Simulation summary

β-V2O5; r2SCAN+rVV10; D_calc 3.87 g/cm³; atomisation energy per atom 5.94 eV per atom; vs experimental value: V2O5 (orthorhombic, Pmmn): density = 3.35 g/cm³ (theoretical density), cohesive energy = 3802 kJ/mol, or 5.629 eV per atom (atomization energy at 0 K)
Fe2P-type CoNiP; DFT (r2SCAN); D_calc 7.80 g/cm³; formation energy ΔEcp relative to the most competing phases 86 meV per atom; atomisation energy per atom 4.68 eV per atom; electronic DOS g(EF) 0.49 per eV per atom
triclinic ordered Cd0.5Zn0.5VO3 (P-1); DFT (r2SCAN); D_calc 4.94 g/cm³; formation energy ΔEcp relative to the most competing phases 33 meV per atom; atomisation energy per atom 5.06 eV per atom
rhombohedral Na2Te7 (R-3); r2SCAN+rVV10; D_calc 4.98 g/cm³; formation energy ΔEcp relative to the most competing phases 161 meV per atom; atomisation energy per atom 2.46 eV per atom
orthorhombic MoMn2B2C (Cmmm); DFT (PBE); D_calc 7.37 g/cm³; formation energy ΔEcp relative to the most competing phases 22 meV per atom; atomisation energy per atom 6.10 eV per atom; electronic DOS g(EF) 0.48 per eV per atom
monoclinic LuScCm2O6 (P21/c); DFT (r2SCAN); D_calc 10.00 g/cm³; formation energy ΔEcp relative to the most competing phases 16 meV per atom; atomisation energy per atom 6.98 eV per atom
tetragonal EuGd2S4 (I-42d); DFT (PBE); D_calc 6.42 g/cm³; formation energy ΔEcp relative to the most competing phases -7 meV per atom; atomisation energy per atom 5.21 eV per atom
α-CdSO4; r2SCAN+rVV10; D_calc 4.82 g/cm³; formation energy ΔEcp relative to the most competing phases -111 meV per atom; atomisation energy per atom 4.22 eV per atom; vs experimental value: density = 4.691 g/cm³ (given as specific gravity)
LaBi2O4Cl (P4/mmm); r2SCAN+rVV10; D_calc 7.75 g/cm³; formation energy ΔEcp relative to the most competing phases -45 meV per atom; atomisation energy per atom 4.97 eV per atom
rhombohedral AgNbO3 (R3c); DFT (r2SCAN); D_calc 6.73 g/cm³; formation energy ΔEcp relative to the most competing phases 15 meV per atom; atomisation energy per atom 5.64 eV per atom; vs experimental value: AgNbO3 (perovskite type): density = 6.782 g/cm³ (X-ray cell volume)
monoclinic ErCl3 (C2/m); vdW-DF3-opt2; D_calc 3.95 g/cm³; formation energy ΔEcp relative to the most competing phases -463 meV per atom; vs experimental value: density = 3.77 g/cm³
monoclinic C2HO2NS2 (P21/c); r2SCAN+D4; D_calc 1.99 g/cm³; formation energy ΔEcp relative to the most competing phases 125 meV per atom
tetragonal CrOF2 (I41/amd); r2SCAN+U; D_calc 2.86 g/cm³; formation energy ΔEcp relative to the most competing phases 133 meV per atom
Th3P4-type La3Se4, spin polarisation off; DFT (r2SCAN); D_calc 6.45 g/cm³; atomisation energy per atom 5.43 eV per atom; electronic DOS g(EF) 0.97 per eV per atom
rhombohedral Al3SiO6F (R3m); DFT (r2SCAN); D_calc 3.22 g/cm³; formation energy ΔEcp relative to the most competing phases 224 meV per atom; atomisation energy per atom 6.13 eV per atom
orthorhombic CsSrI3 (Cmcm); vdW-DF3-opt2; D_calc 4.36 g/cm³; formation energy ΔEcp relative to the most competing phases 2 meV per atom; vs experimental value: CsSrI3 (Cmcm): density = 4.25 g/cm³ (single crystal, Eu-doped)
orthorhombic NdMg5Cu2 (Cmcm); DFT (r2SCAN); D_calc 3.85 g/cm³; formation energy ΔEcp relative to the most competing phases 71 meV per atom; electronic DOS g(EF) 0.46 per eV per atom
hexagonal Ti2CP (P63/mmc); DFT (r2SCAN); D_calc 4.57 g/cm³; atomisation energy per atom 6.22 eV per atom; electronic DOS g(EF) 0.61 per eV per atom
tetragonal Co2SeI2 (I-4m2); r2SCAN+rVV10; D_calc 5.22 g/cm³; atomisation energy per atom 3.37 eV per atom
hexagonal TiTaMoB6 (P-6m2); DFT (r2SCAN); D_calc 8.20 g/cm³; formation energy ΔEcp relative to the most competing phases 66 meV per atom; atomisation energy per atom 6.87 eV per atom; electronic DOS g(EF) 0.37 per eV per atom
tetragonal Li5Fe3N4 (I-42m); DFT (r2SCAN); D_calc 3.80 g/cm³; atomisation energy per atom 3.82 eV per atom
orthorhombic LaPtGe2 (Cmcm); DFT (r2SCAN); D_calc 9.39 g/cm³; atomisation energy per atom 5.35 eV per atom; electronic DOS g(EF) 0.334 per eV per atom
tetragonal Rb2FeF6 (I4/mmm); DFT (r2SCAN); D_calc 3.77 g/cm³; formation energy ΔEcp relative to the most competing phases -29 meV per atom; atomisation energy per atom 3.99 eV per atom
hexagonal K3Mo2Cl9 (P63/m); r2SCAN+U+rVV10; D_calc 2.81 g/cm³; formation energy ΔEcp relative to the most competing phases 16 meV per atom
LuOF (P4/nmm); rev-vdW-DF2; D_calc 9.07 g/cm³; formation energy ΔEcp relative to the most competing phases 36 meV per atom
trigonal RbVMoBr6 (P3m1); r2SCAN+U+rVV10; D_calc 3.94 g/cm³; formation energy ΔEcp relative to the most competing phases 36 meV per atom
monoclinic PNH2I2 (Cm); rev-vdW-DF2; D_calc 3.39 g/cm³
tetragonal SrFeN2 (I-42d); DFT (r2SCAN); D_calc 5.21 g/cm³; atomisation energy per atom 4.49 eV per atom; electronic DOS g(EF) 0.34 per eV per atom
monoclinic CuCr2B2O10 (C2); DFT (PBE); D_calc 2.68 g/cm³; atomisation energy per atom 5.45 eV per atom
NaCd4As3 (P-3m1); DFT (r2SCAN); D_calc 5.81 g/cm³; atomisation energy per atom 2.03 eV per atom; electronic DOS g(EF) 0.00 per eV per atom
Li4SrP2 (R-3m); r2SCAN+rVV10; D_calc 2.38 g/cm³; formation energy ΔEcp relative to the most competing phases -13 meV per atom; atomisation energy per atom 3.18 eV per atom
orthorhombic RbAuSeS (Cmmm); r2SCAN+rVV10; D_calc 5.96 g/cm³; formation energy ΔEcp relative to the most competing phases 5 meV per atom; atomisation energy per atom 3.29 eV per atom